When the transition state of the gas-phase ligand exchange Nb(N(CH3)2)5 + BH3 → NbH(N(CH3)2)4 + BH2N(CH3)2 (singlet pathway, elementary step 2 of 2) is calculated with ωB97X-D3(BJ), the B–N distance (bond formed in the reaction) is 1.43 Å and the Mayer bond order of the B–N bond formed in the reaction is 1.24.

When the gas-phase proton-transfer reaction B(CH₃)(NH₂)₂ + NH₃ → B(NH₂)₃ + CH₄ is calculated with ωB97X-D3(BJ), the newly formed B–N bond distance in product 1 is 1.43 Å, the Mayer bond order of the first product's new boron–nitrogen bond is 1.33, the Hirshfeld charge q(B) in the first product is 0.20 e, the H-C distance (new bond, second product) is 1.10 Å and the H-C Mayer BO (bond formed, product 2) is 1.00.